Compound, Space group, System, Functional, Remark, Result
CH2O2 dissolved in water, -, "singlet, protonated at carboxyl O; ligand, in any protonation state: formate", B3LYP-D4/C-PCM with 12 explicit outer waters, -, average number of solute–outer water hydrogen bonds with the solute as donor 1; average number of hydrogen bonds accepted from outer-sphere water molecules 2.7
the gas-phase dissociative electron attachment e⁻ + Hf(NMe2)3(NEtMe) → Hf(NMe2)2(NEtMe) + NMe2⁻, -, -, r2SCAN-D4//ωB97X-D3(BJ), not checked against measurements, 0 K thermochemical threshold energy 3.47 eV
monoclinic HfO2(001), P21/c, "baddeleyite structure, axes a < b < c, β = 100°, 15.6 Å slab, relaxed in the 1×1 cell, cut between atomic planes 0.21 Å apart, with O outermost on both sides, for the outermost O atom", DFT-r2SCAN, -, vertical shift from the bulk lattice site (positive towards the vacuum) -0.13 Å; lateral displacement relative to the bulk-terminated position 0.49 Å; Bader effective charge Q -1.26 e; minimum O-Hf distance 1.988 Å
clean (100)-oriented TiN surface, -, "MoCl5 adsorbed on a full inhibitor layer of 3-hexyne (bound by hexyne → C6H9* + ½ H2; 2.8 per nm²), slab cell with a surface area of 1.78 nm²", r2SCAN+rVV10, not checked against measurements, "adsorption energy of the intact molecule, negative when bound -2.99 eV"